Calculated properties

Ta₂Co intermetallic (I4/mcm), (001)-plane biaxial strain: -3% by HSE06 -> density of states within about 0.2 eV of the Fermi level 0.616 states/eV per atom, energy relative to the unstrained cell 44.16 meV/atom, mean in-plane stress, positive in tension -16.11 GPa
titanium rhodium nickel boride (Ti₂Rh₄Ni₂B) (I4/mmm) by HISS -> density of states within about 0.2 eV of the Fermi level 0.449 states/eV per atom
Al₄N₃Sb (Cm) by r2SCAN+D3(BJ) -> density of states within about 0.2 eV of the Fermi level 0.218 states/eV per atom
calcium silver silicide (Ca₃Ag₂Si) (P4/mmm), at the lattice parameters of Ca₃Ag₂Ga by HSE06 -> density of states within about 0.2 eV of the Fermi level 0.416 states/eV per atom
HfW (Fd-3m) by SCAN+rVV10 -> density of states within about 0.2 eV of the Fermi level 0.982 states/eV per atom, mean Fermi velocity 5.939 10⁵ m/s
BaRh3Sn2 (P6/mmm) by SOGGA (remark: doubtful: the k-mesh, or the interpolation on it, may be too coarse) -> density of states within about 0.2 eV of the Fermi level 0.332 states/eV per atom
SrHfAu₂ intermetallic (P4/mmm) by PBEsol -> density of states within about 0.2 eV of the Fermi level 0.766 states/eV per atom
TiSnS₂Se₂ (P3̄m1), at 6 GPa by r2SCAN+D3(BJ)+SOC -> density of states within about 0.2 eV of the Fermi level 0.129 states/eV per atom
Ni4BP (P4/mmm) by HSEsol -> density of states within about 0.2 eV of the Fermi level 0.314 states/eV per atom
BaAu intermetallic (P6₃/mmc) by PBEsol -> density of states within about 0.2 eV of the Fermi level 0.619 states/eV per atom, mean Fermi velocity 4.947 10⁵ m/s, shear modulus (Hill average) 15.42 GPa, Young's modulus (Hill average) 40.95 GPa, elastic constant C11 56.73 GPa, elastic constant C12 30.71 GPa
Ca₂Rh₃Ni intermetallic (R3̄m), uniaxial [11̄00] strain of -2% by HSE06 -> density of states within about 0.2 eV of the Fermi level 0.576 states/eV per atom, energy relative to the unstrained cell 3.171 meV/atom, uniaxial stress, positive in tension -3.064 GPa
hafnium molybdenum gallium carbide (HfMo₃Ga₂C₂) (P3m1) by HSE06 -> density of states within about 0.2 eV of the Fermi level 0.330 states/eV per atom
potassium gold phosphide (KAu₂P₂) (I4/mmm), at the lattice parameters of KRh₂P₂ by PBEsol -> density of states within about 0.2 eV of the Fermi level 0.562 states/eV per atom, Drude plasma energy (mean over directions) 4.284 eV, Drude plasma energy (in the basal plane) 4.566 eV, Drude plasma energy (along c) 3.655 eV, resistivity times mean free path, ρλ (mean over directions) 13.96 10⁻¹⁶ Ω m², resistivity times mean free path, ρλ (in the basal plane) 11.76 10⁻¹⁶ Ω m²
W₄Nb₃ intermetallic (R3̄m) by SCAN -> density of states within about 0.2 eV of the Fermi level 0.453 states/eV per atom
barium gallium germanide (BaGa₄Ge₃) (P4/mmm) by AM05 -> density of states within about 0.2 eV of the Fermi level 0.339 states/eV per atom
CoB (Pnma), -3% biaxial strain in the (010) plane by r2SCAN -> density of states within about 0.2 eV of the Fermi level 0.145 states/eV per atom, energy relative to the unstrained cell 24.25 meV/atom, mean in-plane stress, positive in tension -18.01 GPa